First-principles data

compound, symmetry, method, theoretical min. direct gap [eV]
SrTiTeO6, P312, HSE, 4.49